We ran ωB97M-V//ωB97X-D3(BJ) on gaseous SnH2(NCMe) (name: (acetonitrile)dihydridotin) and found that its Sn 5p AO contribution to the excess-electron MO (fragmented anion) is 100 % and its rms radius of the added electron's orbital after fragmentation of the anion is 2.1 Å.
When gaseous SnCl2(thf) (name: dichloro(tetrahydrofuran)tin) is calculated with ωB97M-V//ωB97X-D3(BJ), the Sn 5p AO contribution to the excess-electron MO (fragmented anion) is 88 %, the Cl 3p AO contribution to the excess-electron MO (fragmented anion) is 10 % and the rms radius of the added electron's orbital after fragmentation of the anion is 2.1 Å.
When gaseous SnCl2(AsH3) (name: (arsine)dichlorotin) is calculated with ωB97M-V//ωB97X-D3(BJ), the Sn 5p AO contribution to the excess-electron MO (fragmented anion) is 81 %, the Cl 3p AO contribution to the excess-electron MO (fragmented anion) is 9 %, the H 1s AO contribution to the excess-electron MO (fragmented anion) is 4 % and the rms radius of the added electron's orbital after fragmentation of the anion is 2.2 Å.